crystal & space group & case & functional & remark & result \\
\hline
SiPh(OMe)3 adsorbed on α-cristobalite SiO2(101) with 4.9 single silanols per nm² & - & coverage 0.61 per nm², intact & r2SCAN+rVV10 & this method missed its lab check & electronic adsorption energy ΔE_ads, exothermic negative -1.12 eV \\
the Σ77 (645)[11-2] symmetric tilt grain boundary in CsCl-type RuAl & - & - & RPBE & not checked against measurements & work of separation, W_sep 3.60 J/m^2 \\
amorphous Hf2Si2O5N2 & - & reaction Si-O + HF → Si-F + H-O of one molecule with one Si-O bond, at one 1.59 Å bond picked as typical, with the attacked Si bonded to 2 O and 2 N, and the leaving O to 1 Si and 1 Hf at an angle of 171° to the bond & r2SCAN+rVV10 & barely checked against measurements; a learned potential made the glass; other bonds change too; probably about 0.2 eV too low, to judge by coupled cluster on molecules; the search is unsure in glasses with a metal; the attacked bond doesn't fully break & energy of the activated complex relative to the free gas and the bare glass 0.54 eV \\
decomposition step of surface-bound cyclic C(CH3)CH2CH2CH2CHCH to cyclic C(CH3)CH2CH2CHCHCH plus adsorbed H on Mo(110) & - & - & r2SCAN+rVV10//rev-vdW-DF2 & the same calculation in rev-vdW-DF2 missed its lab check & activation energy from the adsorbed reactant 0.23 eV \\
the aqueous cleavage of the Si-O bond of SiF3-OSi(OH)3 (a cluster model of SiO2) by acid hydrolysis with H3O⁺ & - & 3 further explicit waters, etchant at 1 mol/L, an alternative to the lowest path found, associative path & ωB97M-V/C-PCM//B3LYP-D4 & this method missed its lab check; probably too high, as the hydronium must stay beside the bond & largest free energy barrier at 25 °C measured from the reactants or any preceding minimum 81.3 kJ/mol \\
polar orthorhombic (Pca21) HfO2 with Ti on 6.25% of the cation sites & - & (111) film at +1% biaxial strain, one quasi-random Hf30Ti2O64 cell, lowest unconstrained path found for polarization reversal in 32 formula units & HSE06 on r2SCAN+rVV10 geometries & not checked against measurements & energy barrier for polarization reversal 20.2 meV per formula unit \\
low-density amorphous InGaZnO4 (5.24 g/cm³) & - & O atom (bonded to 1 In and 2 Ga; 3.59 Å from the defect) at interstitial H (charge +1; as a hydroxyl; nearest metals Ga at 2.4 Å, Ga at 2.5 Å, Ga at 2.5 Å, Ga at 2.6 Å and Zn at 2.8 Å) & LAK on r2SCAN geometries & such values missed their lab check; a learned potential made the glass & ¹⁷O quadrupolar coupling constant C_Q 3.90 MHz \\
OH- and NH-terminated β-Si3N4(0001) (6.0 OH/nm², 6.0 NH/nm²) & - & bis(ethylcyclopentadienyl)ruthenium adsorbed on a full inhibitor layer of (dimethylamino)trimethylsilane (bound by SiMe3(NMe2) + H* → SiC3H9* + C2H7N; 2.0 per nm²), less one molecule per cell,, 1.50 nm² cell, gas at 10 Pa & transition-state theory on HSE06-D3(BJ)//r2SCAN+rVV10 & not checked against measurements; the slab has a lower form; with estimated vibrations & log10 θ_eq of the intact molecule at 250 °C, neglecting reactions -3.9 \\
non-crystalline In–Ga–Zn oxide with [In]:[Ga]:[Zn] = 2:2:1 & - & Ga atom (bonded to 6 O; 3.81 Å from the defect) at interstitial H (charge -1; as H on metal; nearest metals Ga at 1.7 Å, Zn at 1.8 Å, Zn at 2.7 Å, Ga at 3.0 Å and Ga at 3.1 Å) & r2SCAN & such values missed their lab check; a learned potential made the glass; usually not the lowest form at this charge & ⁷¹Ga C_Q -5.6 MHz; asymmetry η_Q of the quadrupole coupling tensor 0.43 \\
the reaction CH3OH* → CH3* + OH* on N-terminated ε-TaN(10-11) & - & - & harmonic transition-state theory on r2SCAN+rVV10//rev-vdW-DF2 & the same calculation in rev-vdW-DF2 missed its lab check on barriers & log₁₀ of the forward rate constant k_f (s⁻¹) at 200 °C 3.7; log₁₀ of the forward rate constant k_f (s⁻¹) at 300 °C 5.4; log₁₀ of the forward rate constant k_f (s⁻¹) at 400 °C 6.6; log10 of the backward rate constant in site⁻¹ s⁻¹ at 300 °C and unit coverages -15.9; log10 of the reaction probability per incident gas molecule at 300 °C 0.0 \\
non-crystalline In–Ga–Zn oxide with [In]:[Ga]:[Zn] = 2:1:3 & - & O atom (bonded to 2 In, 1 Ga and 1 Zn; 2.97 Å from the defect) at interstitial H (charge +1; as a hydroxyl; nearest metals Zn at 2.5 Å, In at 2.7 Å, In at 2.7 Å, In at 2.7 Å and Zn at 2.9 Å) & r2SCAN & such values missed their lab check; a learned potential made the glass; includes a lasting rearrangement of the glass & ¹⁷O quadrupolar coupling constant C_Q 2.34 MHz; asymmetry η_Q of the quadrupole coupling tensor 0.47 \\
α-AlF3 & R-3c & Cl_i & r2SCAN & the spin is unsure; a lower state may be missing & N_unpaired (q = +2) 1; N_unpaired (q = +1) 0.0; N_unpaired (q = 0) 1; local magnetic moment on the Cl atom in charge state +2, within its PAW sphere 0.55 Bohr magnetons; local magnetic moment on the Cl atom in charge state 0, within its PAW sphere 0.65 Bohr magnetons \\
4H-SiC & - & nearest-neighbor Cl_C–Va_Si pair, 4H polytype, charge 0, spin 1/2, on the hexagonal site of C and the quasi-cubic site of Si, about C1 symmetry, nucleus: C with 3 Si at 1.79 to 1.80 Å, 3.37 Å from the atom with the most spin & HSE06 & - & carbon-13 contact hyperfine coupling 26.3 MHz; dipolar part of the ¹³C hyperfine interaction, (A∥ − A_iso)/2 12.1 MHz; site spin magnetisation (Voronoi-cell integration) 0.126 electrons; s-orbital spin population in the atom's PAW sphere 0.006 electrons; N_p↑ − N_p↓ in the atom's PAW sphere 0.067 electrons \\
gas-phase reaction Al(N(CH3)2)2F → AlH(N(CH3)2)F + CH3NCH2 & - & - & transition-state theory on r2SCAN-D4//PBE0-D3(BJ) with Lindemann falloff & the same calculation in ωB97M-V missed its lab check on main-group rates; the saddle lies below the separated products & log10 of the rate coefficient in s⁻¹ at 300 °C with N2 as bath gas at 100 Pa -0.9 \\
vapor-phase SiCl2 insertion into a bond of In(CH3)3 producing In(SiCl2CH3)(CH3)2 & - & - & CCSD(T)//ωB97X-D3(BJ) & - & Δ_rH(298 K) -197.0 kJ/mol \\
a-InZnO (In:Zn = 2:1) & - & O atom (bonded to 4 In at 2.07 to 2.30 Å), defect-free, quenched sample 1 & r2SCAN & such values missed their lab check; a learned potential made the glass & ¹⁷O quadrupolar coupling constant C_Q -1.65 MHz; asymmetry η_Q of the quadrupole coupling tensor 0.50 \\